clean TiN(100) surface, reaction [C4H9S]* + AlH3(NMe3) → H* + [C4H9S]AlH2(NMe3) (AlH3(NMe3) = trihydrido(trimethylamine)aluminium) at a full inhibitor layer of butanethiol (bound by BuSH → C4H9S* + ½ H2; 5.6 per nm²), less one molecule per cell,, lateral cell area 1.78 nm², under 10 Pa of gas / transition-state theory on rev-vdW-DF2//r2SCAN+rVV10 (remark: not checked against measurements; from a constrained structure, not a true saddle; the products lie above the transition state; the reference layer relaxed to a lower form; the top may be a constrained point on the way into the layer; with estimated vibrations) / log10 of the reactive uptake coefficient at 250 °C -8.0
clean (110) surface of tungsten, reaction Mo(C6H6)2 → C12H11Mo* + H* (by C-H scission) at a full inhibitor layer of aniline (bound by aniline → C6H6N* + ½ H2; 2.7 per nm²), lateral cell area 1.48 nm², under 10 Pa of gas / transition-state theory on optB88-vdW//r2SCAN+rVV10 (remark: not checked against measurements; a structure isn't fully relaxed; the inhibitors move aside, over an unknown barrier; with estimated vibrations) / log10 of the reactive uptake coefficient at 250 °C -8.1
(-111) facet of monoclinic HfO2 bearing 2.3 terminal and 2.3 bridging hydroxyl (OH) groups per square nanometer, reaction [C4H9S]* + MoO2Cl2 → Cl* + [C4H9S]MoO2Cl at a full inhibitor layer of butanethiol (bound by BuSH + OH* → C4H9S* + H2O; 3.8 per nm²), lateral cell area 1.31 nm², under 10 Pa of gas / transition-state theory on optB88-vdW//r2SCAN+rVV10 (remark: not checked against measurements; a higher saddle may lie on the way; no saddle was found; the products lie above the transition state; with estimated vibrations) / log10 of the reactive uptake coefficient at 400 °C -2.6